DFT results

Ba2Ir3O8 in C2/m, F substituting for O (site 2 of 3), 1 in 16 | HSEsol (remark: doubtful: the average over energy may be far from the value at the Fermi level itself, and can even change the other way) | density of states within about 0.4 eV of the Fermi level: 0.201 states/eV per atom
(010) CuLaNiY surface in Amm2, 5.6 Å slab | hybrid DFT (HSE06) | density of states within about 0.2 eV of the Fermi level: 0.741 states/eV per atom
O$_9$S$_2$U in P-1, $\mathrm{P_{O}}$ (site 1 of 9), 1 in every 18 substituted | DFT (PBEsol) | lattice constant a: 6.710 Å | lattice constant b: 6.976 Å | lattice constant c: 8.334 Å | mean distance from the doped site to its nearest neighbour: 2.061 Å | change in volume per atom: 5.108 %
BaSr8As6 in R-3, neutral Sr vacancy (12-fold site), 30-atom cell | DFT (PBEsol) | mean outward shift of the defect site's first shell of neighbours: -0.093 Å | largest shift of a host atom: 0.438 Å
BaSrSbI in R3m | MS1 | mean electron mass: 0.43 m_e
(001) perovskite IrO$_3$Sr surface in Pnma, 11.0 Å slab | MS1 | electron affinity: 4.92 eV
HfS$_4$W in C2/m | hybrid DFT (HSE06) | theoretical band gap: 0.00 eV
Y3Ir2NiAl3 in P-62m, (10-10) surface, 17.9 Å film | hybrid DFT (HSE06) | density of states within about 0.2 eV of the Fermi level: 0.529 states/eV per atom